Simulation summary

According to HSE06, LuBi2O4F (I-4m2) has a calculated least direct gap of 2.93 eV, a density of 8.66 g/cm³ and an energy above competing phases of 29 meV/atom.
According to r2SCAN+U, orthorhombic Mn₂NiO₆ (Pnnm) has a formation energy of -1.4 eV/atom.